Calculated properties

Within r²SCAN, Y3Ag4Al4 [Immm] is found to have a volume of 20.7 Å3/atom.
Within HSE, SrLu2O4 [Pnma] is found to have a heat of formation of -3.43 eV atom⁻¹.